Calculated properties

1. cubic Ti (#225): DFT-r2SCAN bulk modulus K 112 GPa [expt.: Ti (P63/mmc): bulk modulus 108 GPa (polycrystal, 293 K)]
2. CsBe4Sb3 (P4/mmm), on the lattice of CsBe4As3: DFT-r2SCAN bulk modulus K 90 GPa